SnIn4Ag3 (P4mm), using the Ni3In4Sn cell parameters by TPSS (remark: doubtful) -> density of states within about 0.2 eV of the Fermi energy 0.323 states/eV per atom